First-principles data

With PBEsol ΔSCF on r2SCAN+rVV10 geometries, we obtain for a C atom (in C2H6N; bonded to 3 H and N; one of 2 alike) of reacted Sn(NMe2)4 (split into C6H18N3Sn (on Ge) and C2H6N (on Ge)) on adsorbate-free Ge(100) with buckled Ge-Ge dimers in a p(2×2) arrangement (areal coverage of 0.78 per square nanometer) (remark: its lab check passed, but had no case like this; other products may be lower) a C 1s binding energy (referenced to the vacuum level of the adsorbate-free surface, calibrated to one measured line) of 289.79 eV.
With r2SCAN on HSE06 geometries, we obtain for a Co_Si center in sinoite (Si2N2O) (charge -2, spin 3/2, about C1 symmetry, nucleus: Co with 1 O at 1.87 Å and 3 N at 1.95 to 1.96 Å, part of the defect and with the most spin) (remark: transition-metal guests' couplings missed their lab check; the orbital term is left out, and may be large; in a test radical the isotropic part was over 25% off the all-electron value) an isotropic HFC a_iso for cobalt-59 of -111 MHz and a ⁵⁹Co dipolar hyperfine term A_dip (A_∥ = A_iso + 2A_dip) of 22.8 MHz.
With r2SCAN-D4/SMD//B3LYP-D4, we obtain for the cleavage of the Si–Si bond in the Si cluster model SiF3-SiH3 by aqueous NH2O⁻ (3 additional explicit water molecules, 1 M etchant, associative mechanism) (remark: this method missed its lab check; the change with temperature is unreliable) a log10 of the per-bond transition state theory rate in s⁻¹ at 80 °C in 1 M etchant of 5.8.
With PBEsol, we obtain for 4-atom Cu cluster supported on α-cristobalite SiO2(101) with a single-silanol density of 4.9 nm⁻² (putative global minimum, unreacted with the surface) (remark: the same calculation in r2SCAN+rVV10 missed its lab check; the intact adatom is only metastable; the flat form isn't level) an E_b/n relative to isolated adatoms (positive = attractive) of 1.47 eV.
Calculations on gaseous NMe2Pr (name: N,N-dimethylpropylamine) with binary-encounter-Bethe (BEB) theory on G0W0 levels//ωB97X-D3(BJ) (remark: not checked against measurements) yield a 70 eV total electron ionisation (EI) cross-section of 17.5 Å², a 100 eV total electron ionisation (EI) cross-section of 17.0 Å², a 200 eV total electron ionisation (EI) cross-section of 13.4 Å², a 500 eV total electron ionisation (EI) cross-section of 7.84 Å² and a 1000 eV total electron ionisation (EI) cross-section of 4.74 Å².
With HSE06, we obtain for the B_Ga-Mn_Ga complex in wurtzite GaN (minimum-energy configuration at every charge state) (remark: not checked against measurements) a lowest principal elastic dipole moment at charge 0 (positive sign: defect expands the lattice) of -20.0 eV, a median of the three elastic dipole tensor eigenvalues for the defect with charge 0 (positive when the crystal tends to expand) of -14.6 eV and a highest principal component of the elastic dipole tensor, P_max (charge state 0, positive for expansion of the host) of -11.5 eV.
With r²SCAN, we obtain for amorphous Ta3N5 with one added Ni atom (charge state +3, E_F at midgap, averaged over the lowest-energy site of each cell) (remark: not checked against measurements; a learned potential made the glass) an E_sol vs. bulk Ni of -0.31 eV and an E_sol (ref. free Ni atom) of -4.90 eV.
Calculations on the reaction Si-O + NH3 → Si-NH2 + H-O of one molecule with one Si-O bond in amorphous-phase CaMgSi2O6 (averaged over 3 representative bonds) with rev-vdW-DF2 on r2SCAN+rVV10 geometries (remark: the same calculation in r2SCAN+rVV10 missed its lab check on reaction energies; a learned potential made the glass; the search is unsure in glasses with a metal; at some sites it includes a lasting rearrangement of the glass) yield a reaction energy ΔE referenced to the isolated molecule and the bare glass, negative if favorable of 1.13 eV.